DFT results

Formula & Space group & System & Method & Remark & Substitution energy [eV] \\
\hline
tetragonal Sr$_2$TeH$_2$ & I4/mmm & I at the Te position, 1 of 9 replaced & vdW-DF-cx & doubtful: it includes the strain energy of another functional's geometry & 0.19 \\
cubic ordered Mg$_{0.75}$Cd$_{0.25}$S & P$\bar{4}$3m & Hg at the Cd position, 1 of 8 replaced & GGA-PBEsol & - & 0.91 \\
trigonal Al$_2$GaN$_2$P & P3m1 & Pb at the Al position (site 3 of 4), 1 of 16 replaced & LDA & doubtful: it includes the strain energy of another functional's geometry & 3.51 \\
Co2HfSi2 & I4/mmm & In substituting for Si, 1 in 10 & BLYP & doubtful: it includes the strain energy of another functional's geometry & 2.86 \\
rhombohedral KClF$_6$ & R$\bar{3}$ & Br at the Cl position, 1 of 4 replaced & SevenNet-0 (machine-learned potential) & - & -2.52 \\
stannite-type ZnCu$_2$GeTe$_4$ & - & Nb at the Cu position, 1 of 8 replaced & SevenNet-0+D3(BJ) (machine-learned potential) & - & 1.03 \\
monoclinic Ge$_{11}$Si & C2 & In at the Si position, 1 of 4 replaced & GGA-PBEsol & doubtful & 0.51 \\
Pd$_2$GeO$_6$ & - & F at the O position (next to 2 Ge and 1 Pd) in a sheet, 1 of 30 replaced & r²SCAN & - & -1.00 \\
HfTa2Te8Zr & P-3m1, #164 & substitutional I on the Te site (I_Te) (site 1 of 4), 1-in-24 replacement & r²SCAN+D3(BJ)-ATM & - & -0.39 \\
rhombohedral Al$_6$Ge$_5$ & R$\bar{3}$c & Si at the Al position, 1 of 24 replaced & GGA-PBEsol & doubtful & 0.86 \\
Ni3ZnAl2 & P4/mmm & Cu substituting for Al, 1 in 8 & r²SCAN+SOC & doubtful: it includes the strain energy of another functional's geometry & 1.33 \\
LaCrP2O8 & P-3 & Sn substituting for P, 1 in 6 & r²SCAN+rVV10 & - & 6.56 \\
Sc5Si3 & P63/mcm & In substituting for Sc (8-fold site), 1 in 30 & r²SCAN & - & 1.75 \\
NbMo2Se2Te4 & P3m1 & I substituting for Te (site 3 of 4), 1 in 16 & HSE06 & doubtful: it includes the strain energy of another functional's geometry & 0.72 \\
cubic ZnPdRhMg & F$\bar{4}$3m & Cd at the Mg position, 1 of 8 replaced & rev-vdW-DF2 & doubtful: it includes the strain energy of another functional's geometry & 0.52 \\
rhombohedral Ga$_2$CuAu$_4$Sr & R$\bar{3}$m & Cd at the Cu position, 1 of 4 replaced & SOGGA & doubtful: it includes the strain energy of another functional's geometry & 0.19 \\
tetragonal In$_8$N$_3$As$_5$ & I$\bar{4}$m2 & Se at the As position (site 1 of 2), 1 of 10 replaced & PET-OMAD-S (machine-learned potential) & - & -0.88 \\
orthorhombic AlGa$_3$AsSb$_3$ & Pmm2 & Pb at the Ga position (next to 4 Sb), 1 of 12 replaced & SCAN+rVV10 & doubtful: it includes the strain energy of another functional's geometry & 1.29 \\
cubic RuScK$_2$O$_6$ & Fm$\bar{3}$m & Ca at the Sc position, 1 of 4 replaced & r²SCAN & - & 3.48 \\
omega-titanium & - & substitutional Bi atom (11-fold site), 1 of 36 replaced & HSE06 & - & 0.29 \\
monoclinic Ag$_2$Au$_2$Mg$_3$ & C2/m & Zn at the Mg position (next to 2 Ag, 6 Au and 6 Mg), 1 of 12 replaced & PET-OMat-S (machine-learned potential) & - & 0.63 \\
delafossite silver aluminate & R$\bar{3}$m & Hg at the Al position, 1 of 7 replaced & r²SCAN & - & 9.75 \\
monoclinic Ti$_2$HfGeO$_8$ & Cm & Bi at the Ti position (5-fold site), 1 of 6 replaced & HSE06 & - & 8.02 \\
tetragonal Cu$_2$BaO$_4$ & I4$_1$/a & Cl at the O position, 1 of 16 replaced & MS0 & doubtful: it includes the strain energy of another functional's geometry & 1.22 \\
GeSi12C & R3m & Ga substituting for Ge, 1 in 4 & PET-MAD-S 1.6 (machine-learned potential) & - & 0.28 \\
monoclinic Pd$_5$Se$_4$ & P2$_1$/c & S at the Se position (site 1 of 2), 1 of 16 replaced & PET-MAD-S 1.6 (machine-learned potential) & - & -0.05 \\
rhombohedral PtTe & R$\bar{3}$m & Nb at the Pt position, 1 of 14 replaced & r²SCAN & doubtful: it includes the strain energy of another functional's geometry & 0.22 \\
monoclinic ordered Hg$_{0.25}$Zn$_{0.75}$S & Pm & Se at the S position (site 3 of 4), 1 of 16 replaced & GGA-PBEsol & - & 0.26 \\
Cr3Si-type PtNb$_3$ & - & Sc at the Pt position, 1 of 8 replaced & PET-OMAD-S (machine-learned potential) & - & 2.22 \\
rhombohedral Bi$_3$Se$_4$ & R$\bar{3}$m & Sn at the Bi position (site 2 of 2), 1 of 12 replaced & LDA & doubtful: it includes the strain energy of another functional's geometry & -0.49 \\
orthorhombic Sn$_4$Cu$_3$PdLa$_2$ & C222 & Ge at the Sn position (site 2 of 3), 1 of 12 replaced & GGA-PBEsol & - & 0.00 \\
γ-Nb$_4$N$_3$ & - & Sc at the Nb position (4-fold site), 1 of 20 replaced & PET-OMat-S (machine-learned potential) & - & -1.45 \\